Calculated properties

r²SCAN+rVV10 predicts that tetragonal Rb2MgNiBr6 (P4/mmm) has a maximum on-site magnetic moment of 1.47 Bohr magnetons, a magnetization of 0.00 T and an energy change from FM to the most stable non-FM ordering of -199 meV per magnetic atom.